{"formula": "YAlSi3", "sg": "Imma", "case": "wavelength: 300, thickness: 10", "xc": "PBEsol, for the best-conducting or the mean polarisation", "energy of the lowest plasmon for the best-conducting or the mean polarisation [eV]": 16.16}
{"formula": "Zr2Ir", "sg": "I4/mcm", "case": "wavelength: 633, thickness: 10", "xc": "r2SCAN, for the best-conducting or the mean polarisation", "remark": "above a zero of ε1 at 2.65 eV that is too damped to count", "energy of the lowest plasmon for the best-conducting or the mean polarisation [eV]": 16.04}
{"formula": "NaAg6Te4", "sg": "I4/mmm", "xc": "r2SCAN+rVV10, for the best-conducting or the mean polarisation", "energy of the lowest plasmon for the best-conducting or the mean polarisation [eV]": 12.00}
{"formula": "Mg6SbP2", "sg": "Immm", "xc": "r2SCAN, for the best-conducting or the mean polarisation", "remark": "above a zero of ε1 at 2.91 eV that is too damped to count", "energy of the lowest plasmon for the best-conducting or the mean polarisation [eV]": 13.86}
{"formula": "Mg5HgIn3Al", "sg": "P4mm", "xc": "r2SCAN, for the best-conducting or the mean polarisation", "energy of the lowest plasmon for the best-conducting or the mean polarisation [eV]": 12.09}
{"formula": "Sr2C7P", "sg": "P-1", "case": "wavelength: 633, thickness: 10", "xc": "r2SCAN, for the best-conducting or the mean polarisation", "remark": "above a zero of ε1 at 1.75 eV that is too damped to count", "energy of the lowest plasmon for the best-conducting or the mean polarisation [eV]": 8.04}
{"formula": "LiMgCd2", "sg": "Fm-3m", "xc": "r2SCAN, for the best-conducting or the mean polarisation", "energy of the lowest plasmon for the best-conducting or the mean polarisation [eV]": 8.84}
{"formula": "shandite-type Ni3Pb2Se2", "sg": "R-3m", "xc": "r2SCAN+rVV10, for the best-conducting or the mean polarisation", "remark": "above a zero of ε1 at 0.87 eV that is too damped to count", "energy of the lowest plasmon for the best-conducting or the mean polarisation [eV]": 15.27}
{"formula": "Ni2AlGe", "sg": "Fm-3m", "xc": "r2SCAN, for the best-conducting or the mean polarisation", "remark": "above a zero of ε1 at 1.41 eV that is too damped to count", "energy of the lowest plasmon for the best-conducting or the mean polarisation [eV]": 19.59}
{"formula": "Sc2BiSb", "sg": "R-3m", "xc": "r2SCAN, for the best-conducting or the mean polarisation", "energy of the lowest plasmon for the best-conducting or the mean polarisation [eV]": 15.46}
{"formula": "Ni3Al2Si4", "sg": "P-3m1", "xc": "r2SCAN, for the best-conducting or the mean polarisation", "remark": "above a zero of ε1 at 1.74 eV that is too damped to count", "energy of the lowest plasmon for the best-conducting or the mean polarisation [eV]": 19.45}
{"formula": "YSnTe2Se2", "sg": "P4/nmm", "xc": "r2SCAN+rVV10, for the best-conducting or the mean polarisation", "remark": "above a zero of ε1 at 1.68 eV that is too damped to count", "energy of the lowest plasmon for the best-conducting or the mean polarisation [eV]": 16.83}
{"formula": "Sr3Tl13", "sg": "Im-3m", "case": "wavelength: 532, thickness: 10", "xc": "PBEsol, for the best-conducting or the mean polarisation", "energy of the lowest plasmon for the best-conducting or the mean polarisation [eV]": 9.93}
{"formula": "PtGaGe", "sg": "F-43m", "case": "wavelength: 300, thickness: 10", "xc": "PBEsol, for the best-conducting or the mean polarisation", "remark": "above a zero of ε1 at 4.69 eV that is too damped to count", "energy of the lowest plasmon for the best-conducting or the mean polarisation [eV]": 14.87}
{"formula": "Sr2PbSi2", "sg": "Cmmm", "xc": "r2SCAN, for the best-conducting or the mean polarisation", "remark": "above a zero of ε1 at 1.90 eV that is too damped to count", "energy of the lowest plasmon for the best-conducting or the mean polarisation [eV]": 12.44}
{"formula": "CaPd3B", "sg": "Pm-3m", "xc": "r2SCAN, for the best-conducting or the mean polarisation", "energy of the lowest plasmon for the best-conducting or the mean polarisation [eV]": 12.10}